At the RPA, on RPBE's structures level, the (110) surface of Ti4AlBi2 [I4/mcm] shows an adsorption energy of CO in the random phase approximation of -3.20 eV.

At the r2SCAN+rVV10 level, alpha-cesium fluorosulfinate shows an electron density-of-states effective mass of 8.92 mₑ, a density of states effective mass of holes m_dh of 8.15 mₑ, a smallest splitting between the lowest and next conduction bands near the conduction band minimum of 0.00 eV, an electron effective mass in the lightest direction of 2.24 mₑ, an electron effective mass in the heaviest direction of 11.67 mₑ and an absolute CBM offset between spin channels of 0.00 eV.